First-principles data

[Boltzmann equation in r2SCAN+U] murdochite-type Ni₆MnO₈: proportion of κ_lat due to intermode phonon tunnelling at 300 K (Boltzmann transport, r²SCAN+U) = 2.94 %, average frequency-normalised phonon broadening at 300 K from r2SCAN+U Boltzmann transport calculations = 1.59 %
[Boltzmann equation in r2SCAN+U] gamma-Fe₂WO₆: proportion of κ_lat due to intermode phonon tunnelling at 300 K (Boltzmann transport, r²SCAN+U) = 13.48 %, mean phonon Γ/ω (r2SCAN+U, 300 K) = 2.6 %
[Boltzmann equation in r2SCAN+U] NiAsO₃ in P1: proportion of κ_lat due to intermode phonon tunnelling at 300 K (Boltzmann transport, r²SCAN+U) = 4.00 %, average frequency-normalised phonon broadening at 300 K from r2SCAN+U Boltzmann transport calculations = 2.00 %
[Boltzmann equation in r2SCAN+U] CaMnSiO₄ in Pnma: proportion of κ_lat due to intermode phonon tunnelling at 300 K (Boltzmann transport, r²SCAN+U) = 8.62 %, mean phonon Γ/ω (r2SCAN+U, 300 K) = 2.4 %
[Boltzmann equation in r2SCAN+U] alpha-Cu(IO₃)₂: proportion of κ_lat due to intermode phonon tunnelling at 300 K (Boltzmann transport, r²SCAN+U) = 20.00 %, average frequency-normalised phonon broadening at 300 K from r2SCAN+U Boltzmann transport calculations = 3.60 %
[Boltzmann equation in r2SCAN+U] BeGa2O4 in Pnma: proportion of κ_lat due to intermode phonon tunnelling at 300 K (Boltzmann transport, r²SCAN+U) = 5.02 %, lattice thermal conductivity anisotropy κ_max/κ_min at 300 K (r2SCAN+U, BTE) = 1.94, lattice thermal conductivity along the least conductive direction at 300 K (r2SCAN+U) = 7.30 W m-1 K-1, average frequency-normalised phonon broadening at 300 K from r2SCAN+U Boltzmann transport calculations = 1.57 %, orientation-averaged phonon thermal conductivity at T = 300 K from r²SCAN+U Boltzmann transport calculations = 10.76 W m-1 K-1
[Boltzmann equation in r2SCAN+U] Lu₂Mn₂O₇ in Fd3̄m: proportion of κ_lat due to intermode phonon tunnelling at 300 K (Boltzmann transport, r²SCAN+U) = 13.27 %, average frequency-normalised phonon broadening at 300 K from r2SCAN+U Boltzmann transport calculations = 3.00 %
[Boltzmann equation in r2SCAN+U] SrCu(SO₃)₂ in C2/c: proportion of κ_lat due to intermode phonon tunnelling at 300 K (Boltzmann transport, r²SCAN+U) = 12.18 %, mean phonon Γ/ω (r2SCAN+U, 300 K) = 2.7 %
[Boltzmann equation in r2SCAN+U] FeO in C2/c: proportion of κ_lat due to intermode phonon tunnelling at 300 K (Boltzmann transport, r²SCAN+U) = 3.47 %, mean phonon Γ/ω (r2SCAN+U, 300 K) = 3.4 %
[Boltzmann equation in r2SCAN+U] NaCaMnTiSi₂O₈F in P2₁/c: proportion of κ_lat due to intermode phonon tunnelling at 300 K (Boltzmann transport, r²SCAN+U) = 41.00 %, mean phonon Γ/ω (r2SCAN+U, 300 K) = 5.3 %
[Boltzmann equation in r2SCAN+U] CsCuO₂ in Cmcm: proportion of κ_lat due to intermode phonon tunnelling at 300 K (Boltzmann transport, r²SCAN+U) = 5.85 %, lattice thermal conductivity anisotropy κ_max/κ_min at 300 K (r2SCAN+U, BTE) = 10.78, r2SCAN+U BTE phonon thermal conductivity κ_ph in the direction of poorest heat conduction at 300 K = 1.08 W m-1 K-1, average frequency-normalised phonon broadening at 300 K from r2SCAN+U Boltzmann transport calculations = 4.11 %, orientation-averaged phonon thermal conductivity at T = 300 K from r²SCAN+U Boltzmann transport calculations = 4.62 W m-1 K-1
[Boltzmann equation in r2SCAN+U] NiMnSb₂O₆ in C2/c: proportion of κ_lat due to intermode phonon tunnelling at 300 K (Boltzmann transport, r²SCAN+U) = 7.63 %, average frequency-normalised phonon broadening at 300 K from r2SCAN+U Boltzmann transport calculations = 2.01 %